DFT results

bare monoclinic HfO2(001), surface O atom (bonded to 2 Hf, and to Si of the adsorbate; 0.2 Å below the adsorbate-free surface's top heavy atom; one of 2 alike) beside intact adsorbed SiCl4, coverage 0.95 per nm² | r2SCAN+rVV10 (remark: the surface is metastable, as it has a lower form; at best metastable, as a reacted form is lower) | d_min(O–Hf) 2.12 Å | longest O–Hf bond length 2.41 Å | d(O–Si_ads) 1.79 Å